DFT results

Task: estimate the PBE0-D3(BJ) on r²SCAN+rVV10 geometries result for the reaction Si-N + H2O → Si-OH + H-N of one molecule with one Si-N bond in amorphous Si4O5N2 (lowest found in a search over such bonds) (remark: barely checked against measurements; a learned potential made the glass; probably about 0.2 eV too low, to judge by coupled cluster on molecules; the attacked bond doesn't fully break).
Answer: transition-state energy relative to the gas-phase molecule and pristine glass 0.04 eV

Task: estimate the DFT-r2SCAN result for monoclinic HfO$_2$ (P21/c) (on a (111) polar-phase template at +1% epitaxial strain, each phase in its own minimum-energy orientation) (remark: not checked against measurements).
Answer: computed electronic band gap 4.8 eV

Task: estimate the scalar-relativistic ωB97M-V result for an isolated neutral V–Nb atom pair (lowest state found, impact parameter b = 0, vs. E$_{cm}$) (remark: not checked against measurements).
Answer: r$_{min}$ at 1000 eV 0.581 Å and r$_{min}$ at 3000 eV 0.4004 Å

Task: estimate the DFT-r2SCAN result for Cl/RhSi(010), MnP-type substrate, one adsorbed Cl atom per cell (surface cell area 142 Å²) (remark: not checked against measurements).
Answer: fraction of reflected electrons with conserved in-plane wavevector 0.95 and share of reflected electrons that change band 0.32

Q: What does HSE06-D3(BJ)//r²SCAN+rVV10 give for the reaction Al* + CH3COOH(g) → Al(CH3COO)* + H* (on O) at a top Al atom (originally bonded to 3 O) on bare α-Al2O3(0001) (1.37 nm² cell) (remark: not checked against measurements)?
A: The reaction energy ΔE for taking up the ligand is -2.42 eV.

Task: estimate the LAK on r²SCAN geometries result for an In atom (neighbours O at 2.08, 2.14, 2.21 and 2.29 Å; nearest metal Zn at 2.81 Å; 1.78 Å from the defect) with the most spin in its sphere at an O vacancy (charge +1; the missing O was bonded to 1 In, 1 Ga and 1 Zn; nearest metals In at 1.8 Å, Ga at 2.2 Å, Zn at 2.2 Å, Zn at 2.8 Å and Ga at 3.0 Å) in amorphous InGaZnO$_4$ cooled from the melt at 3 K/ps (remark: a learned potential made the glass; it may ionize in a larger cell; this form is never the stable one in HSE06).
Answer: N$_s$↑ − N$_s$↓ in the atom's PAW sphere 0.104 electrons, p-electron spin moment of the atom within its PAW sphere 0.047 electrons and d-orbital spin population in the atom's PAW sphere 0.005 electrons

Q: What does DFT-r2SCAN give for the 90° Shockley partial in InP in F-43m (Burgers vector 1/6⟨112⟩, line along ⟨110⟩, glide plane (111), core structure: glide set, with the single-period reconstruction, dipole array with cores 20 Å apart) (remark: not checked against measurements)?
A: The min. bond angle (In core) is 97 degrees, the widest bond angle at the indium core is 138 degrees, the lowest Voronoi volume change per atom with respect to the bulk, In core is -4.5 % and the most positive relative deviation of an atom's Voronoi cell volume from its bulk value at the In core is 7.0 %.

Q: What does harmonic transition-state theory on rev-vdW-DF2 give for the reaction Ru(cymene)* → Ru* + cymene* on Ru(10-15) (cymene: p-cymene) (remark: this method missed its lab check on barriers; DFT didn't follow the whole path; an earlier saddle may be higher)?
A: The log10 of the forward rate constant in s⁻¹ at 200 °C is 0.2, the log10 of the forward rate constant in s⁻¹ at 300 °C is 2.6, the log10 of the forward rate constant in s⁻¹ at 400 °C is 4.3 and the log10 of the reverse rate constant in s⁻¹ at 300 °C, per site at unit coverages is 4.2.